Computed values

1. FeRuTaTl (space group F4̄3m, no. 216): HISS lowest optical phonon at the zone centre (negative if imaginary) 142.1 cm⁻¹
2. GeMnRhTi (space group F4̄3m, no. 216): BEEF-vdW lowest optical phonon at the zone centre (negative if imaginary) 208.8 cm⁻¹
3. Au₂Mo₂O₇ (space group P1̄, no. 2): HSE06 hybrid DFT lowest optical phonon at the zone centre (negative if imaginary) 33.89 cm⁻¹
4. Br₈C₁₀N₂ (space group P2₁/c, no. 14), pressurized to 1 GPa: r²SCAN+D3(BJ) lowest optical phonon at the zone centre (negative if imaginary) 19.91 cm⁻¹
5. IrSeF (space group P3m1): PET-MAD-S 1.6+D3(BJ) (machine-learned potential) lowest optical phonon at the zone centre (negative if imaginary) 195.4 cm⁻¹
6. CuNi₄Se₈ (space group F4̄3m, no. 216): PET-OMat-S (machine-learned potential) lowest optical phonon at the zone centre (negative if imaginary) 81.81 cm⁻¹
7. MnCo2Pd8 (space group C2/m): MACE-MPA-0 (machine-learned potential) lowest optical phonon at the zone centre (negative if imaginary) 83.96 cm⁻¹
8. Au₂MgSe₄Si (space group I4̄2m, no. 121): r2SCAN meta-GGA lowest optical phonon at the zone centre (negative if imaginary) -39.32 cm⁻¹